First-principles data

[r2SCAN] Si13C3 (space group Pm, No. 6), neutral Cu interstitial (Cu_i), supercell of 32 atoms, under silicon-rich conditions (remark: doubtful: it includes the strain energy of another functional's geometry): E_form = 0.69 eV
[PBEsol] HfO2 (space group P42/nmc), neutral Hf vacancy, 24-atom cell, Hf-rich: E_form = 16.73 eV
[PBEsol] lonsdaleite germanium, neutral monovacancy (v_Ge), pure-element reservoirs, 48-atom supercell: E_form = 2.18 eV [measured: Ge (Fd-3m): vacancy formation energy 2 eV (from quenched-in acceptor attributed to vacancy, quenching)]
[PBE] TaMoN2 (space group P-3m1, No. 164), neutral C interstitial (C_i), pure-element reservoirs, 36-atom supercell (remark: doubtful: it includes the strain energy of another functional's geometry): E_form = 6.52 eV
[r2SCAN] Hf5C3N2 (space group R-3m, No. 166), neutral Hf vacancy defect (v_Hf) (next to 6 N), pure-element reservoirs, 30-atom supercell: E_form = 2.44 eV
[PW91] Si4CGe3 (space group Pm, No. 6), neutral C vacancy defect (v_C) (site 1 of 2), pure-element reservoirs, 32-atom supercell (remark: doubtful: it includes the strain energy of another functional's geometry): E_form = -0.21 eV
[LDA] dihafnium silicide (Hf2Si) (space group I4/mcm, No. 140), neutral H interstitial (H_i), supercell of 24 atoms, under silicon-rich conditions: E_form = -0.92 eV
[LDA] GeSb2S4 (space group R3m, No. 160), neutral S vacancy defect (v_S) (site 1 of 4), pure-element reservoirs, 28-atom supercell (remark: doubtful: it includes the strain energy of another functional's geometry): E_form = 2.11 eV